Calculated properties

* clean GaSb(110), reaction As (adatom) + Sb (top layer) → As (top layer) + Sb (adatom) (an adatom's exchange into the top layer), 1.58 nm² cell: HSE06-D3(BJ)//r2SCAN+rVV10 (remark: not checked against measurements; a lower path may exist) activation barrier 0.72 eV, reverse barrier 0.80 eV, overall barrier (largest rise from any state to a later one) 0.72 eV
* amorphous SiO2 with 4.1 OH per nm², reaction O-H* + SiH(NMe2)3 → O-Si(NMe2)3* + H2 (first ligand exchange), 1.45 nm² cell: rev-vdW-DF2//r2SCAN+rVV10 (remark: r2SCAN+rVV10 missed its lab check on barriers; one patch of a glass that a learned potential made) activation barrier (from the adsorbed state) 1.69 eV, transition-state energy (relative to the separated reactants) 0.43 eV, reverse barrier (from the adsorbed products) 1.99 eV
* amorphous Ta₂O₅ surface with 4.7 OH groups per nm² on which MoCl₅ has dissociated into adsorbed MoCl₄ and Cl (one O atom moves from the surface to Mo as the product relaxes), reaction MoOCl4* + H2 → MoHOCl3* + HCl, 1.27 nm² cell: r2SCAN+rVV10 (remark: not checked against measurements; one patch of a glass that a learned potential made; the precursor's own reaction is doubtful; the reference surface relaxed to a lower form; the slab has a lower form) activation barrier (from the adsorbed state) 1.15 eV, transition-state energy (relative to the separated reactants) 1.05 eV, reaction energy (from the separated reactants to the adsorbed products) 0.83 eV, reaction energy (from the separated reactants to the separated products) 1.25 eV, desorption energy of the gaseous product 0.43 eV
* Si(111) with one F bonded to every outermost Si atom, etch step (*Si)3Si• + BCl3(g) → (*Si)3SiCl + BCl2(g) (the dangling bond taking Cl from BCl3), 1.15 nm² cell: RPBE//r2SCAN+rVV10 (remark: r2SCAN+rVV10 missed its lab check on barriers; semilocal DFT tends to lower or remove radicals' barriers) activation barrier (from the adsorbed state) 1.08 eV, transition-state energy (relative to the separated reactants) 1.21 eV, reverse barrier (from the adsorbed products) 0.08 eV, overall barrier (largest rise from any state to a later one, desorption included) 1.21 eV
* amorphous Si₃N₄ with 4.3 NH₂ and 4.3 NH per 100 Å² of surface, reaction N-H* + RuCp2 → N-Ru(C5H5)* + CpH (RuCp2 = bis(cyclopentadienyl)ruthenium), 1.16 nm² cell: optB88-vdW//r2SCAN+rVV10 (remark: r2SCAN+rVV10 missed its lab check on barriers; its edge-sharing tetrahedra may be unusually reactive; one patch of a glass that a learned potential made; the slab has a lower form) activation barrier (from the adsorbed state) 2.37 eV, transition-state energy (relative to the separated reactants) 1.47 eV
* clean Ge(001) 2×1, reaction SbH3(g) → SbH2* + H* (dissociative adsorption) at neighbouring atoms of two dimers in one row (bare Ge and bare Ge), 2.56 nm² cell: r2SCAN+rVV10 (remark: this method missed its lab check on barriers; a barrierless path may exist) activation barrier (from the adsorbed state) 0.32 eV, transition-state energy (relative to the separated reactants) -0.51 eV, reverse barrier 1.24 eV
* H-covered silicon (001) surface with 2×1 periodicity, apart from the reaction site, containing one Sb atom in the nearest like top-layer site not bonded to the reaction site, reaction Cl* + H* → HCl(g) (recombinative desorption) at neighbouring atoms of two dimers in one row (Si-Cl and Si-H), no H on Sb, 2.36 nm² cell: rev-vdW-DF2//r2SCAN+rVV10 (remark: r2SCAN+rVV10 missed its lab check on barriers) activation barrier 2.76 eV, reverse barrier (from the adsorbed products) -0.17 eV, overall barrier (largest rise from any state to a later one, desorption included) 3.10 eV
* silicon (amorphous, hydrogenated, 10 at.% H, cell formula H₁₂Si₁₀₈), reaction Si-H + H2 → Si-H + H2 of one molecule with one Si-H bond, at one 1.5 Å bond picked for a low product, with the attacked Si bonded to 1 H and 3 Si, and the leaving H to 1 Si: r2SCAN+rVV10 (remark: barely checked against measurements; a learned potential made the glass; other bonds change too; probably about 0.2 eV too low, to judge by coupled cluster on molecules) activation barrier (from the molecule's lowest state beside the bond) 2.56 eV